Simulation summary

Pd2CuZn6 (#189) | MACE-MPA-0 (machine-learned potential) | elastic tensor component C44 16.58 GPa | polycrystalline Poisson's ratio ν (Hill average) 0.378 | vL (polycrystal) 3.951 km/s | polycrystalline shear wave velocity 1.748 km/s | Debye characteristic temperature from elastic data 240.8 K